{"compound": "β-Si3N4", "space_group": "P63/m", "system": "Al on Si's site next to C on Si's site, charge 0, spin 1/2, about C1 symmetry, nucleus: Si with 4 N at 1.71 to 1.75 Å, 3.32 Å from the atom with the most spin", "method": "r2SCAN on HSE06 geometries", "Voronoi atomic spin population ρ [electrons]": 0.002}
{"compound": "4H-SiC", "space_group": "P63mc", "system": "Ni on Si's site, 4H polytype, charge -1, spin 3/2, on the hexagonal site of Si, about C3v symmetry, nucleus: Ni with 4 C at 1.97 to 1.99 Å, part of the defect and with the most spin", "method": "r2SCAN on HSE06 geometries", "Voronoi atomic spin population ρ [electrons]": 1.578}
{"compound": "diamond cubic Si", "space_group": "Fd-3m", "system": "interstitial Ru, charge 0, spin 1, about Td symmetry, nucleus: Si with 4 Si at 2.35 to 2.36 Å, 4.73 Å from the atom with the most spin, mean of 4 alike", "method": "DD-PBE0 on HSE06 geometries", "Voronoi atomic spin population ρ [electrons]": -0.002}
{"compound": "monoclinic HfO2", "space_group": "P21/c", "system": "Au on Hf's site, charge -2, spin 1/2, about C1 symmetry, nucleus: Hf with 7 O at 1.99 to 2.27 Å, 3.66 Å from the atom with the most spin", "method": "HSE06 hybrid DFT", "Voronoi atomic spin population ρ [electrons]": 0.005, "d-projected spin magnetization within the atom's PAW sphere [electrons]": 0.005}
{"compound": "alpha-quartz SiO2", "space_group": "No. 154", "system": "F-C pair (F_O–C_Si), charge 0, spin 1/2, about C1 symmetry, nucleus: F with 1 Si at 1.58 Å, part of the defect, 2.85 Å from the atom with the most spin", "method": "r2SCAN on HSE06 geometries", "Voronoi atomic spin population ρ [electrons]": 0.003}